| Formula | Symmetry | Method | Remark | Total energy with respect to the P63mc structure [meV/atom] |
|---|---|---|---|---|
| BaO | F-43m | r²SCAN+D3(BJ)-ATM | - | 1.72 |
| PdBaO₃ | P6₃/mmc, No. 194 | LDA (VWN) | doubtful: it includes the strain energy of another functional's geometry | 15.06 |
| silicon carbide | P4₂/mnm, No. 136 | DFT (r2SCAN) | - | 84.09 |